Calculated properties

With HSE06-D3(BJ)//r2SCAN+rVV10, we obtain for the reaction Zr-O-H* + LaCp3 → Zr-O-La(C5H5)2* + CpH (next cycle's ligand exchange; following O-H* + ZrCl4 → O-ZrCl3* + HCl and then O-ZrCl3* + H2O → O-ZrCl2(OH)* + HCl and then O-ZrCl2(OH)* + H2O → O-ZrCl(OH)2* + HCl and then O-ZrCl(OH)2* + H2O → O-Zr(OH)3* + HCl; the grafted Zr is bonded to one O and one OH of the surface) on α-cristobalite SiO2(101) at a hydroxyl coverage of 4.9 nm⁻² (one OH per silanol Si) (simulation cell of area 1.63 nm²) (remark: not checked against measurements) an energy change on reactant adsorption (adsorbed minus separated) of -1.54 eV, an E(separated products) − E(separated reactants) of -0.67 eV, an overall reaction energy at the most favourable site found (isolated reactants → isolated products) of -0.94 eV, a reaction energy from isolated reactants to adsorbed products (before desorption) of -1.41 eV and an energy required to desorb the gaseous product of 0.74 eV.